First-principles data

At the r2SCAN+rVV10 level, Ba4CrAs4 (space group P42/nmc) shows a formation energy of -1.11 eV per atom.
At the r2SCAN+rVV10 level, Tl3YSc2Se6 (space group C2/m) shows a formation energy of -1.50 eV per atom.